Simulation summary

1. rhombohedral Y$_{8}$Sn$_{3}$Te$_{4}$S in R$\bar{3}$m: r2SCAN+rVV10 color coordinate L* 66, a* value -3, CIELAB b* 3, chroma C* 4